compound & system & theory & remark & shortest bond length Sn-W (to the surface) [Å] & longest bond length Sn-W (to the surface) [Å] & height above the adsorbate-free surface's top heavy atom [Å] \\
\hline
bare W(110) & Sn atom (bonded to 4 W of the surface) of reacted SnCl4 (split into Sn (on W) and 4 × Cl (on W)), coverage 0.88 per nm² & r2SCAN+rVV10 & other products may be lower & 2.73 & 3.14 & 2.3 \\